one Ti adatom at the triangular-microfaceted B step of the Pt(111) surface; transition-state theory on RPBE with PBEsol's prefactor (remark: the same calculation in r2SCAN+rVV10 missed its lab check on barriers; the adatom is metastable, as it's lower once it enters or rearranges the surface; the program warned about an electronic state; the prefactor is assumed, and may be tenfold off; only a scale, as the barrier is under 3 kT); frequency per pathway of exchange descent at the step edge at 25 °C 2.1e+11 s⁻¹; frequency per pathway of exchange descent at the step edge at 100 °C 3.8e+11 s⁻¹; frequency per pathway of exchange descent at the step edge at 250 °C 7.5e+11 s⁻¹; frequency per pathway of exchange descent at the step edge at 400 °C 1.1e+12 s⁻¹
one Rh adatom at the triangular-microfaceted B step of the Pd(111) surface; transition-state theory on RPBE with PBEsol's prefactor (remark: the same calculation in r2SCAN+rVV10 missed its lab check on barriers; the adatom is metastable, as it's lower once it enters or rearranges the surface; the slab's magnetism may be an artefact; the prefactor is assumed, and may be tenfold off); frequency per pathway of exchange descent at the step edge at 25 °C 1e+11 s⁻¹
isolated Al adatom at an Zn-alloyed B-type step edge on Al(111) (Zn in alternate edge sites); transition-state theory on PBEsol with r2SCAN+rVV10's prefactor (remark: the same calculation in r2SCAN+rVV10 missed its lab check on barriers; the adatom is metastable, as it's lower once it enters or rearranges the surface; the added element's arrangement is assumed; the prefactor is assumed, and may be tenfold off); frequency per pathway of exchange descent at the step edge at 25 °C 1.2e+09 s⁻¹; frequency per pathway of exchange descent at the step edge at 100 °C 6e+09 s⁻¹; frequency per pathway of exchange descent at the step edge at 250 °C 3.7e+10 s⁻¹; frequency per pathway of exchange descent at the step edge at 400 °C 1e+11 s⁻¹
Sn monomer at a close-packed step on Ag(100); transition-state theory on RPBE with r2SCAN+rVV10's prefactor (remark: the same calculation in r2SCAN+rVV10 missed its lab check on barriers; the prefactor is assumed, and may be tenfold off); frequency per pathway of exchange descent at the step edge at 25 °C 9.9e+07 s⁻¹; frequency per pathway of exchange descent at the step edge at 100 °C 7.5e+08 s⁻¹; frequency per pathway of exchange descent at the step edge at 250 °C 7.4e+09 s⁻¹; frequency per pathway of exchange descent at the step edge at 400 °C 2.7e+10 s⁻¹